DFT results

Calculations on a neutral N atom on Ge's site in clean Ge(111)-2×2 with adatoms (1.66 nm² cell) with RPBE//r2SCAN+rVV10 (remark: r2SCAN+rVV10 missed its lab check; includes a rearrangement of the surface; may include the trapping of the dopant's carrier) yield a segregation energy from layer 6 to the adatom position, negative if favored of 0.26 eV, a layer-6-to-top-layer segregation energy at an adatom-bearing site, negative if favourable of -0.57 eV and an E_seg (layer 6 → layer 2), negative if favorable of -0.65 eV.